{"formula": "orthorhombic ZnTi4C2", "sg": "Cmcm, no. 63", "xc": "r²SCAN", "permittivity at 633 nm (ε1)": 5.3, "permittivity at 633 nm (ε2)": 17}
{"formula": "V6RhGe", "sg": "Pm-3", "xc": "r²SCAN", "field gradient Vzz (V) [×10²¹ V/m²]": -2.58, "field gradient's asymmetry (V)": 0.64, "quadrupole coupling size (V) [MHz]": 3.25, "highest NQR line (V) [MHz]": 0.666, "field gradient Vzz (Rh) [×10²¹ V/m²]": 0.00, "field gradient Vzz (Ge) [×10²¹ V/m²]": 0.00}
{"formula": "Ca2Ni4GaSn3", "sg": "P-4m2", "xc": "r²SCAN", "formation energy [eV/atom]": -0.40}
{"formula": "Ce3Tl5", "sg": "Cmcm", "xc": "r²SCAN", "largest spin moment within a sphere [μB]": 1.07}
{"formula": "MgTi4Zn5", "sg": "P4/mmm", "xc": "r²SCAN", "permittivity at 633 nm (ε1)": -0.18, "permittivity at 633 nm (ε2)": 20}
{"formula": "tetragonal UCe2Se4", "sg": "I-42d, no. 122", "xc": "r²SCAN+rVV10", "field gradient Vzz (Se) [×10²¹ V/m²]": 2.69, "field gradient's asymmetry (Se)": 0.21}
{"formula": "monoclinic Th6PSe3S2", "sg": "C2/m, no. 12", "xc": "r²SCAN+rVV10", "absorption of a small sphere in water (400 to 700 nm) [μm²/μm³]": 41, "absorption of a small sphere in water (700 to 1350 nm) [μm²/μm³]": 3.9}
{"formula": "BaSrAu2As2", "sg": "P-3m1", "xc": "r²SCAN+rVV10", "permittivity at 633 nm (ε1)": 13, "permittivity at 633 nm (ε2)": 11}